DFT results

* Hf1 Si4 Ti1 Zr2 (space group Pmm2): MACE-MPA-0 (machine-learned potential) formation energy -0.53 eV/atom
* Al2 C3 N3 V8 (space group P3m1): DFT (PBE) formation energy -0.75 eV/atom